Simulation summary

* NiTa2O6 in P42/mnm, (100) surface, 4.7 Å film: PBEsol+DMFT largest long-lived d-shell local moment in the paramagnetic state 1.883 μB, largest instantaneous d-shell magnetic moment 1.919 μB
* Sr2MnGe2O7 in #113: PBEsol+DMFT largest long-lived d-shell local moment in the paramagnetic state 4.827 μB, largest instantaneous d-shell magnetic moment 4.844 μB
* Mn3Fe2Ge3 in #193, Si on the Ge site (Si_Ge), substituted fraction x = 1/12: PBEsol+DMFT largest long-lived d-shell local moment in the paramagnetic state 2.754 μB, largest instantaneous d-shell magnetic moment 3.115 μB
* Hf2Zr2VS10 in #12: PBEsol+DMFT largest long-lived d-shell local moment in the paramagnetic state 1.104 μB, largest instantaneous d-shell magnetic moment 1.860 μB
* iron tetraboride in #194, O on the B site (O_B) (7-fold site), substituted fraction x = 1/32: PBEsol+DMFT largest long-lived d-shell local moment in the paramagnetic state 0.595 μB, largest instantaneous d-shell magnetic moment 1.781 μB
* NiCr2S4 in Fd-3m, neutral S vacancy, 28-atom cell: PBEsol+DMFT largest long-lived d-shell local moment in the paramagnetic state 2.848 μB, largest instantaneous d-shell magnetic moment 3.165 μB
* Ta2Mn7FeCd2 in #6: PBEsol+DMFT largest long-lived d-shell local moment in the paramagnetic state 0.971 μB, largest instantaneous d-shell magnetic moment 2.218 μB, mass enhancement factor 2.078
* MoN in Pm-3m: PBEsol+DMFT largest long-lived d-shell local moment in the paramagnetic state 0.089 μB, largest instantaneous d-shell magnetic moment 1.704 μB, mass enhancement factor 1.109
* Rh5Ni4 in #139, (001)-oriented surface, 7.3 Å thick film: PBEsol+DMFT largest long-lived d-shell local moment in the paramagnetic state 0.441 μB, largest instantaneous d-shell magnetic moment 1.319 μB, mass enhancement factor 1.718
* Fe4Co3Mn in #47: PBEsol+DMFT largest long-lived d-shell local moment in the paramagnetic state 2.781 μB, largest instantaneous d-shell magnetic moment 3.190 μB
* Fe3CoPt2Ni2 in #47: PBEsol+DMFT largest long-lived d-shell local moment in the paramagnetic state 2.554 μB, largest instantaneous d-shell magnetic moment 2.787 μB
* B2 TiCo in Pm-3m: PBEsol+DMFT largest long-lived d-shell local moment in the paramagnetic state 0.500 μB, largest instantaneous d-shell magnetic moment 1.627 μB
* NiTi2O5 in #63, N on the O site (N_O) (next to 1 Ni and 3 Ti), substituted fraction x = 1/30: PBEsol+DMFT largest long-lived d-shell local moment in the paramagnetic state 1.852 μB, largest instantaneous d-shell magnetic moment 1.897 μB
* SrCuCrS3 in #11, neutral Cu interstitial (Cu_i), periodic cell with 24 atoms: PBEsol+DMFT largest long-lived d-shell local moment in the paramagnetic state 3.868 μB, largest instantaneous d-shell magnetic moment 3.982 μB
* CsScMnBr6 in #149, Cl on the Br site (Cl_Br), dopant: Cl, 16.7%: PBEsol+DMFT largest long-lived d-shell local moment in the paramagnetic state 4.874 μB, largest instantaneous d-shell magnetic moment 4.887 μB
* Hf3TiIr12 in #123, neutral Ir monovacancy (V_Ir) (site 1 of 5), periodic cell with 32 atoms: PBEsol+DMFT largest long-lived d-shell local moment in the paramagnetic state 0.041 μB, largest instantaneous d-shell magnetic moment 1.562 μB